Simulation summary

formula, space group, case, functional, remark, result
"Mn-substituted 2H-WS2 (P63/mmc, 4.17% of W replaced, N_Mn = 7.7×10²⁰ cm⁻³)", -, "bulk, supercell with neutral dopants, fixed undoped r2SCAN+rVV10 lattice, Wyckoff site symmetry mm2, spin-orbit coupling omitted", LAK on r²SCAN+rVV10 geometries, "not checked against measurements; another form is close in energy, and other methods may prefer it", M_tot per dopant 1 Bohr magnetons; local magnetic moment of Mn 2.15 Bohr magnetons; local magnetic moment on the neighbors of Mn -0.30 Bohr magnetons
bare iridium (111) substrate, -, "band of the antisymmetric C-H stretch of CH3 bonded to Ir (2 modes per cell) at the reacting site before the step Me* + H* → CH4 (earlier: CH4 dissociates at a bond to H), A_cell = 1.0 nm²", r²SCAN+rVV10, such values missed their lab check in r2SCAN+rVV10, intensity-weighted mean harmonic frequency 3107 cm-1; ν_anh (Morse estimate) 2975 cm-1; harmonic frequency ω of the deuterated analog (D for H) 2303 cm-1
GaAl3P4, P-43m, "Cr on Ga's site, an ordered alloy", HSE06, this method missed its lab check on levels, full width at half maximum of the emission band at 300 K for hole capture at charge -1 0.27 eV
cubic BAs, F-43m, "As on B's site next to As on B's site, in its lowest form at each charge", HSE06, not checked against measurements, "minimum principal component of the elastic dipole tensor, charge state +1, Fermi level at the valence band maximum (positive for expansion) 20.9 eV; intermediate principal value of the elastic dipole tensor (positive = expansive) for charge state +1, Fermi level at the VBM 32.3 eV; elastic dipole tensor, max. principal value (q = +1, E_F at VBM, > 0 for expansion) 38.1 eV"